Calculated properties

the gas-phase reaction Zr(OtBu)4 → Zr(OH)(OtBu)3 + Me2C=CH2
functional: ωB97M-V//PBE0-D3(BJ)
remark: not checked against measurements
one-step activation enthalpy at 298 K: 251.7 kJ/mol
one-step activation free energy at 298 K and 1 bar: 256 kJ/mol
one-step activation free energy at 500 K and 1 bar: 259 kJ/mol
one-step activation free energy at 700 K and 1 bar: 261 kJ/mol

Si0.5Ge0.5(100)(2×1) with one H per dimer atom, etch step H2O2(g) → H2O (near the surface, with no covalent bond to it) + O (on the site's own Si and its neighbour Ge), with the surface's Si-Ge (the named bond) parted (the first reaction of H2O2 near the Si-Ge dimer bond of (*Ge)(*GeH)(*Si)SiH), at a site where one Si atom starts bonded to H at 1.49, Si at 2.36, Ge at 2.40, Ge at 2.45 Å, 1.22 nm² cell
functional: HSE06-D3(BJ)//r2SCAN+rVV10
remark: r2SCAN+rVV10 missed its lab check on barriers; another bond may react more easily; one random arrangement of the alloy
activation barrier relative to the adsorbed state: 1.08 eV
apparent activation barrier relative to the separated reactants: 0.86 eV
barrier height for the reverse reaction: 5.48 eV
highest overall barrier between any state and a later state on the energy profile: 1.08 eV

amorphous In-Ga-O with In:Ga = 1:1, In atom (bonded to 5 O and 1 H; to 6 O without the defect; 1.97 Å from the defect) at an O vacancy holding one H (charge +1; as H on metal; the missing O was bonded to 1 In and 2 Ga; nearest metals Ga at 1.8 Å, In at 2.0 Å, Ga at 2.7 Å, Ga at 3.0 Å and In at 3.2 Å)
functional: r2SCAN
remark: such values missed their lab check, which had only other elements; a learned potential made the glass
nuclear quadrupole interaction constant C_Q(¹¹⁵In): 180 MHz
η_Q: 0.82

MgO, oxygen–magnesium divacancy (Va_O–Va_Mg), charge -1, spin 1/2, about C4v symmetry, nucleus: Mg with 5 O at 2.02 to 2.14 Å, 3.12 Å from the atom with the most spin, mean of 4 alike
functional: DD-PBE0 on HSE06 geometries
²⁵Mg nuclear quadrupole coupling constant: 7.69 MHz
Voronoi atomic spin population ρ: 0.142 electrons

loss of one H atom from adsorbed CH2OH to the Co/Si-terminated CoSi2(110) surface, leaving CHOH* and H*
functional: r2SCAN+rVV10//rev-vdW-DF2
remark: not checked against measurements
reaction energy at infinite separation of the adsorbed species: 0.21 eV

In2O3 in the amorphous state, defect-free
functional: HSE06 on r2SCAN geometries
remark: such values missed their lab check, which had only other elements; a learned potential made the glass
mean absolute C_Q(¹¹⁵In), avg. of 4 quenched samples: 207 MHz
minimum over 4 quenched structures of the average absolute quadrupolar coupling C_Q for ¹¹⁵In: 200 MHz
average magnitude of the ¹¹⁵In quadrupole coupling constant C_Q, highest of 4 melt-quenched structures: 210 MHz
scatter (1σ) of the mean size of the quadrupole coupling C_Q of ¹¹⁵In (over 4 quenched samples): 4 MHz

Ce-doped monoclinic HfO2 (space group P21/c), 6.25% of cation sites, with the dopants filling adjacent cation planes one after another normal to the b axis of the polar phase, stress-free, Hf30Ce2O64 cell
functional: r2SCAN+rVV10
monoclinic β angle: 99.0 deg
V/N_cation: 34.71 Å^3

a-InGaZnO4 model prepared by cooling at 3 K/ps, O atom (bonded to 2 In and 1 Ga; to 2 In and 2 Ga without the defect; 3.07 Å from the defect) at an O vacancy holding one H (charge +1; as H on metal; the missing O was bonded to 1 In, 1 Ga and 2 Zn; nearest metals Zn at 1.7 Å, Zn at 1.8 Å, Ga at 2.1 Å, In at 3.0 Å and Zn at 3.2 Å)
functional: r2SCAN
remark: such values missed their lab check; a learned potential made the glass; includes a lasting rearrangement of the glass
C_Q (e²qQ/h) of ¹⁷O: -4.11 MHz
η_Q: 0.63